According to PBEsol, BiAlPt2ZrHf [I-4] has a directional harmonic mean hole mass ⟨1/mh*⟩⁻¹ of 0.622 mₑ and a mixing enthalpy with respect to I-42d Zr2Pt2AlBi and I-42d Hf2Pt2AlBi of -0.379 meV atom⁻¹.
At the mBEEF level, a sheet of CdI2 [P-3m1] (1 monolayer) shows a directional harmonic mean hole mass ⟨1/mh*⟩⁻¹ of 0.797 mₑ.
According to vdW-DF3-opt1, LaRb2CsF6 [C2/m] (remark: doubtful) has a directional harmonic mean hole mass ⟨1/mh*⟩⁻¹ of 3.466 mₑ.
According to SOGGA, a sheet of V2MnBr6 [C2/m] (1 layer) (remark: not the ground state; doubtful: the gap is so narrow that the bands may be inverted) has a directional harmonic mean hole mass ⟨1/mh*⟩⁻¹ of 3.927 mₑ.
At the PBEsol level, ordered Zn0.625Cd0.375S [Cm] shows a directional harmonic mean hole mass ⟨1/mh*⟩⁻¹ of 0.395 mₑ and a mixing enthalpy with respect to P63mc ZnS and P63mc CdS of 16.62 meV atom⁻¹.
According to HLE17, C3NH5Br [P-1] (remark: doubtful) has a directional harmonic mean hole mass ⟨1/mh*⟩⁻¹ of 4.880 mₑ.
According to HSE06+D3, TeP2O6Cl2 [P-3] (remark: doubtful: two programs disagree under rev-vdW-DF2) has a directional harmonic mean hole mass ⟨1/mh*⟩⁻¹ of 2.575 mₑ.
According to BLYP+D3, NaLi3N12 [C2/m] has a directional harmonic mean hole mass ⟨1/mh*⟩⁻¹ of 2.109 mₑ.
At the r2SCAN+D3(BJ) level, a sheet of Bi2O2ClBr [P4mm] (1 layer) (remark: doubtful) shows a directional harmonic mean hole mass ⟨1/mh*⟩⁻¹ of 1.085 mₑ.
According to PBEsol, Zn3HgS3Se [R3m] has a directional harmonic mean hole mass ⟨1/mh*⟩⁻¹ of 0.284 mₑ, a G_Hill of 26.47 GPa, an E_Hill of 70.43 GPa, an elastic tensor component C11 of 107.2 GPa and an elastic tensor component C12 of 48.64 GPa.
According to AM05, SnPb4Se4Te [R-3m] (remark: doubtful) has a directional harmonic mean hole mass ⟨1/mh*⟩⁻¹ of 0.103 mₑ.
At the HSE06 level, CdZn3Te4 [Pmm2] shows a directional harmonic mean hole mass ⟨1/mh*⟩⁻¹ of 0.236 mₑ.
According to r2SCAN, Ca2Ti2S3O3 [Fmm2] (remark: doubtful) has a directional harmonic mean hole mass ⟨1/mh*⟩⁻¹ of 0.541 mₑ.
At the r2SCAN+rVV10 level, Pt2Sn3S10 [C2/m] shows a directional harmonic mean hole mass ⟨1/mh*⟩⁻¹ of 1.449 mₑ.
According to r2SCAN+rVV10, La2LuScO6 [P3m1] (remark: doubtful) has a directional harmonic mean hole mass ⟨1/mh*⟩⁻¹ of 2.396 mₑ.
According to rVV10, a sheet of Bi2BaO4 [R-3m] (2-layer stack) has a directional harmonic mean hole mass ⟨1/mh*⟩⁻¹ of 0.743 mₑ.
At the LDA level, Ga2TeSe4 [C2/m] shows a directional harmonic mean hole mass ⟨1/mh*⟩⁻¹ of 0.397 mₑ.
At the r2SCAN level, V2MgSr2O8 [R-3m] (remark: doubtful) shows a directional harmonic mean hole mass ⟨1/mh*⟩⁻¹ of 1.847 mₑ.
At the r2SCAN level, Cs3KNa2P3H3 [R3] shows a directional harmonic mean hole mass ⟨1/mh*⟩⁻¹ of 1.512 mₑ and a mixing enthalpy with respect to P3m1 CsNaPH and P3m1 CsKPH of 0.278 meV atom⁻¹.
According to PBEsol, SnPb2Li4GeS4Se4 [P2] has a directional harmonic mean hole mass ⟨1/mh*⟩⁻¹ of 0.565 mₑ.
At the LDA (VWN) level, Sr2Ba2SO3 [I4/mmm] (remark: doubtful) shows a directional harmonic mean hole mass ⟨1/mh*⟩⁻¹ of 0.967 mₑ.
According to r2SCAN, CsAsH2 [Cm] has a directional harmonic mean hole mass ⟨1/mh*⟩⁻¹ of 1.843 mₑ.
At the SOGGA level, YRhZn3Cd [R3m] (remark: doubtful: the gap is so narrow that the bands may be inverted) shows a directional harmonic mean hole mass ⟨1/mh*⟩⁻¹ of 0.136 mₑ.
According to rVV10, a sheet of PtSnO4 [C2/m] (1 monolayer) (remark: doubtful) has a directional harmonic mean hole mass ⟨1/mh*⟩⁻¹ of 1.720 mₑ.
At the r2SCAN level, Sn2Ge3SeTe4 [R3m] shows a directional harmonic mean hole mass ⟨1/mh*⟩⁻¹ of 0.524 mₑ.
At the PBEsol level, LiNaK4B2P4 [Cm] shows a directional harmonic mean hole mass ⟨1/mh*⟩⁻¹ of 1.068 mₑ, a G_Hill of 10.17 GPa, an E_Hill of 26.55 GPa, an ω_max(Γ) of the simulation cell of 1134 cm-1, a mixing enthalpy with respect to C2/m K2NaBP2 and C2/m K2LiBP2 of 4.631 meV atom⁻¹ and a Poisson's ratio (Hill) of 0.306.
At the PBEsol level, Ca4H6BrCl [C2/m] shows a directional harmonic mean hole mass ⟨1/mh*⟩⁻¹ of 0.199 mₑ, a G_Hill of 30.71 GPa, an E_Hill of 75.69 GPa, an ω_max(Γ) of the simulation cell of 1124 cm-1, a mixing enthalpy with respect to P-3m1 Ca2H3Br and P-3m1 Ca2H3Cl of 2.794 meV atom⁻¹ and a Poisson's ratio (Hill) of 0.232.
According to PBEsol, CsIF6 [R-3] (remark: doubtful) has a directional harmonic mean hole mass ⟨1/mh*⟩⁻¹ of 3.971 mₑ.
According to PBEsol, SnAgTlFCl5 [Imm2] (remark: doubtful) has a directional harmonic mean hole mass ⟨1/mh*⟩⁻¹ of 1.208 mₑ.
At the r2SCAN+D3(BJ) level, Bi2TeSeS [C2/m] shows a directional harmonic mean hole mass ⟨1/mh*⟩⁻¹ of 0.260 mₑ and a mixing enthalpy with respect to C2/m Bi2Te2S and C2/m Bi2Se2S of 2.816 meV atom⁻¹.
According to r2SCAN, ordered Sn1.5Ge1.5Cl8 [P1] has a directional harmonic mean hole mass ⟨1/mh*⟩⁻¹ of 1.317 mₑ.
According to GLLB-SC, Cd4ZnBeTe6 [Cm] has a directional harmonic mean hole mass ⟨1/mh*⟩⁻¹ of 0.278 mₑ.